Computed values

We ran r²SCAN on monoclinic Sc2GaAlN4 [P2/m] (under uniaxial strain of +1% in the [100] direction) and found that its energy relative to the unstrained structure is 1.027 meV/atom and its uniaxial stress (tension positive) is 3.385 GPa. When tetragonal Zr3GeO8 [I-42m] (+2% isotropic strain within the (110) plane) is calculated with PET-MAD-S 1.6 (machine-learned potential), the energy relative to the unstrained structure is 9.778 meV/atom and the ⟨σ_∥⟩ (tension positive) is 6.704 GPa. We ran r²SCAN on tetragonal Li2LaAlO4 [I-42m] (+2.4% isotropic strain within the (110) plane) and found that its energy relative to the unstrained structure is 6.783 meV/atom and its ⟨σ_∥⟩ (tension positive) is 3.841 GPa. We ran PET-MAD-S 1.6+D3(BJ) (machine-learned potential) on monoclinic AgNCO [P21/m] ([100] axis strained by -4.5%, remaining dimensions unchanged) and found that its energy relative to the unstrained structure is 3.374 meV/atom and its uniaxial stress (tension positive) is -1.880 GPa.